Calculated properties

Formula  System  Method  Remark  Result
O-deficient site (V_O) with added S close to the a-La2O3/a-SiO2 interface  0.5 Å from interface 1 on the amorphous La2O3 side  TASK  one site in one model; a metastable level in HSE06; the glass itself may hold the carrier; includes a wider rearrangement of the stack; its depth differs with its charge; the same calculation in HSE06 missed its lab check  (0/-1) charge transition level above the VBM of amorphous La2O3 4.60 eV
near-interfacial V_O in an amorphous La2O3/HfO2 bilayer, both layers amorphous  0.5 Å deep in the a-HfO2 layer measured from interface 1, bonded to 2 Hf and 2 La  HSE06  one site in one model; this method missed its lab check  (+1/0) charge transition level above the VBM of amorphous La2O3 3.62 eV; (+1/0) charge transition level below the CBM of amorphous La2O3 1.10 eV; (+1/0) charge transition level above the VBM of amorphous HfO2 4.30 eV; (+1/0) charge transition level below the CBM of amorphous HfO2 1.25 eV